TiSbS₃ in Pnma, ISPIN = 1; optB86b-vdW; computed band gap E_g 0.00 eV
AgHg₂InTe₄ in P4̄2m; HSEsol; computed band gap E_g 0.34 eV
Cr₃Th₄N₈ in I4/mmm; PBEsol; computed band gap E_g 0.00 eV
tetragonal Na3SbS4 in P-421c; HSE06; computed band gap E_g 3.17 eV
NdMnSbO in P4/nmm; HSE06 (remark: 4f levels left out); computed band gap E_g 1.09 eV
Zn₂Au₂O₃ in C2/m; r2SCAN; computed band gap E_g 0.00 eV
ZrSnW₂N₆ in R3; r2SCAN+rVV10; computed band gap E_g 0.00 eV
Cd4GeTe2Se4 in Cc; HSE06+D3; computed band gap E_g 1.89 eV
Ta₂NO₇ in P1̄; r2SCAN+rVV10; computed band gap E_g 2.29 eV
AgBi₂SbO₆ in P2₁/c; r2SCAN+rVV10; computed band gap E_g 2.05 eV
Hf2SiO6 in P-1; r2SCAN; computed band gap E_g 4.47 eV
Ba₂CaSe in P4/nmm; r2SCAN; computed band gap E_g 0.00 eV
Mg₃MoN₄ in Fmm2; DD-RSH-CAM with spin-orbit coupling; computed band gap E_g 2.40 eV
Li₈Mn₃Si₄O₁₅ in Cm; HSE06; computed band gap E_g 2.61 eV
Ru2CuSn in Pbcm; r2SCAN; computed band gap E_g 0.00 eV
Cu₂GeO₄ in I4₁/a; HSE06+D3; computed band gap E_g 3.55 eV
Li₁₉Sc₄RhGa₈ in F4̄3m; r2SCAN; computed band gap E_g 0.00 eV
vanadium monoxide (VO) in Cmcm; HSE06; computed band gap E_g 3.27 eV
Ba₃MgMn₆Cu₂As₆Te₂ in Imm2; HSEsol; computed band gap E_g 0.48 eV
CeMnCl6 in P42nm; r2SCAN+U; computed band gap E_g 1.09 eV
Ac₂NI₃ in C2/m; HSE06; computed band gap E_g 2.14 eV
K₂CoN in I4/mcm; r2SCAN; computed band gap E_g 0.08 eV
Ra₄AcThMo₂O₁₂ in Cc; HSE06; computed band gap E_g 1.59 eV
Co2O3 in Pbcn; HSE06; computed band gap E_g 3.58 eV [experiment: Co2O3 (phase not stated): band gap 1.8 eV (approximate value)]
SrPtAs₂O₅ in Pnma; r2SCAN; computed band gap E_g 2.31 eV
chalcopyrite-type CuPN₂; HSE06; computed band gap E_g 3.29 eV
Hg₂PoTe in Pbam; r2SCAN+rVV10; computed band gap E_g 0.33 eV
Hf₂Te₅ in C2/m; r2SCAN+rVV10; computed band gap E_g 0.00 eV
Zn2V2O7 in P-1; HSE06; computed band gap E_g 4.17 eV
Ba2MgTeO6 in Fm-3m; DD-r2SCANH with spin-orbit coupling; computed band gap E_g 5.30 eV
Rb₃Nb₂S₁₁ in P2₁/c; HSEsol; computed band gap E_g 2.42 eV
BaHgGe₂O₆ in P1; r2SCAN; computed band gap E_g 1.87 eV